InZnHf2, (110) film, thickness ≈ 8 Å, Mg substituted for the outermost In by GGA-PBEsol → electronic density of states near the Fermi level (within about 0.2 eV) 0.984 states/eV per atom
ordered In0.8Al0.2As0.6Sb0.4 (R3m), (11-20) facet, film 4.4 angstroms in thickness by GGA-PBEsol → ionisation energy 5.10 eV
Cu4PdNb (F-43m), Mn_Nb center, substituted fraction x = 1/4 by SOGGA (remark: doubtful: it includes the strain energy of another functional's geometry) → substitution energy 0.72 eV
Pt2TaMg (P4/mmm), (110) facet, film 12.1 angstroms in thickness by DFT-LDA (remark: doubtful: it includes the strain energy of another functional's geometry) → specific surface energy 2.29 J/m2
Bi2Cu2CaO4Se2 (I4/mmm), neutral V_Se center, pure-element reservoirs, 33-atom supercell by r2SCAN meta-GGA (remark: doubtful: it includes the strain energy of another functional's geometry) → defect formation energy 1.54 eV
GaTa2C MAX phase (P63/mmc), P_C center, substituted fraction x = 1/8 by r2SCAN meta-GGA → electronic density of states near the Fermi level (within about 0.4 eV) 0.388 states/eV per atom
Y2PtZn3 (Pmm2), neutral Zn vacancy (next to 1 Pt and 2 Zn), 24-atom cell by GGA-PBEsol → electronic density of states near the Fermi level (within about 0.4 eV) 0.668 states/eV per atom
RuMn5Nb6 (Immm) by PBEsol+SOC → electronic density of states near the Fermi level (within about 0.4 eV) 0.666 states/eV per atom
MoPAs (C2/m) by r2SCAN meta-GGA → formation energy from the elements -0.40 eV per atom
ordered Ga0.6Al0.4P0.6Sb0.4 (R3m), (11-20) facet, film 6.1 angstroms in thickness by r2SCAN meta-GGA → specific surface energy 0.70 J/m2
Pt3V2 (I4/mmm), (110) facet, film 5.7 angstroms in thickness by GGA-PBEsol → WF 5.03 eV
YBO2Se (Cmc21), Cl_O center (next to 2 B), substituted fraction x = 1/12 by BLYP (remark: doubtful: it includes the strain energy of another functional's geometry) → substitution energy 6.48 eV